First-principles data

Calculations on O replacing Sb in As7Ga8Sb (space group F-43m) with DD-RSH-CAM (remark: further charges may be stable) yield a (+/-) charge transition level above the VBM of 0.75 eV and a (+/-) charge transition level below the CBM of 0.28 eV.
With DFT-HSE06, we obtain for a Zn antisite on the K site in KP3Zn4 (space group R-3m) a (+/-) charge transition level above the VBM of 0.80 eV and a (+/-) charge transition level below the CBM of 0.39 eV.